First-principles data

crystal & system & method & remark & result \\
\hline
clean (100) surface of TiN & reaction Mo(cht)(CO)3 → Mo(cht)(CO)2* + CO* (and then CO leaves to the gas; Mo(cht)(CO)3 = tricarbonyl(cycloheptatriene)molybdenum) at a full inhibitor layer of acetylacetone (enol) (bound by Hacac → C5H7O2* + ½ H2; 3.4 per nm²), less one molecule per cell,, 1.78 nm² cell & optB88-vdW//r2SCAN+rVV10 & not checked against measurements; a spectator ligand has slipped on or left its metal & E_TS relative to the separated reactants 0.51 eV; surface reaction barrier starting from the adsorbed state 1.19 eV; TS energy on the inhibited surface relative to that on the uninhibited surface, each at its best site 1.35 eV; reaction energy from the separated reactants to the adsorbed products -0.03 eV; ΔE_rxn (separated reactants → separated products) 0.91 eV \\
SiOCH model surface of methylated a-SiO2 (2.8 Si-CH3/nm², 1.4 OH/nm²) & bis(1-dimethylamino-2-propoxo)nickel adsorbed on a full inhibitor layer of (dimethylamino)trimethylsilane (bound by SiMe3(NMe2) + H* → SiC3H9* + C2H7N; 0.7 per nm²), 1.45 nm² cell & transition-state theory on optB88-vdW//r2SCAN+rVV10 & not checked against measurements; one patch of a glass that a learned potential made; the slab may have a lower form; with estimated vibrations & activation energy of non-dissociative desorption at 250 °C (Arrhenius) 1.08 eV; 150 °C rate constant for desorption as the intact molecule, as log10(k/s⁻¹) 6.1; 250 °C rate constant for desorption as the intact molecule, as log10(k/s⁻¹) 8.6; 350 °C rate constant for desorption as the intact molecule, as log10(k/s⁻¹) 10.2 \\
W(110)-(2×1)-O (0.5 ML, threefold hollow sites) & reaction C4H9S* → C4H9* + S* at a full inhibitor layer of butanethiol (bound by BuSH → C4H9S* + ½ H2; 5.3 per nm²), 1.70 nm² cell & transition-state theory on rev-vdW-DF2//r2SCAN+rVV10 & r2SCAN+rVV10 missed its lab check on layers' densities and losses; a product that is written as adsorbed lies loose; the loss may only thin the layer; the product can fall back, so it assumes a further step that takes 1 s; the product is barely a minimum; the products may lie far above their lowest places; with estimated vibrations & common logarithm of the net per-site reaction rate in s⁻¹ at 150 °C, competition from other reactions ignored -10.9; common logarithm of the net per-site reaction rate in s⁻¹ at 250 °C, competition from other reactions ignored -8.8; common logarithm of the net per-site reaction rate in s⁻¹ at 350 °C, competition from other reactions ignored -7.3; common logarithm of the net per-site reaction rate in s⁻¹ at 450 °C, competition from other reactions ignored -6.3 \\
bare Ru(0001) surface & reaction CH3S* + H2 → MeSH + H* at a full inhibitor layer of methanethiol (bound by MeSH → CH3S* + ½ H2; 6.3 per nm²), 1.57 nm² cell & rev-vdW-DF2//r2SCAN+rVV10 & r2SCAN+rVV10 missed its lab check on layers' densities and losses & surface reaction barrier starting from the adsorbed state 0.72 eV; E_TS relative to the separated reactants 0.70 eV; greatest barrier out of a local minimum on the reaction path 0.92 eV; reaction energy from the separated reactants to the adsorbed products 0.51 eV; ΔE_rxn (separated reactants → separated products) 1.45 eV; energy of desorption of the volatile product 0.94 eV \\